Simulation summary

We ran r2SCAN+rVV10 on an I atom (in I3Ti; bonded to Ti, and to Rh of the surface) of reacted TiI4 (split into I3Ti (on Rh) and I (on Rh)) on bare Rh(111) (coverage 1.01 per nm²) (remark: other products may be lower) and found that its iodine–titanium bond length is 2.75 angstrom, its iodine–rhodium bond distance to the surface is 2.70 angstrom and its height z (z = 0 at the top heavy atom of the adsorbate-free surface) is 2.8 angstrom.